| compound | system | functional | Hirshfeld charge on the Co atom [e] | Hirshfeld charge on the F atom [e] | Hirshfeld charge on the carbonyl ligand [e] | Hirshfeld spin population on the Co atom | Hirshfeld spin population on the F atom | Hirshfeld spin population on the carbonyl ligand |
|---|---|---|---|---|---|---|---|---|
| gaseous CoF(CO) | name: carbonylfluorocobalt | ωB97X-D3(BJ) | 0.38 | -0.38 | 0.00 | 2.08 | 0.02 | -0.10 |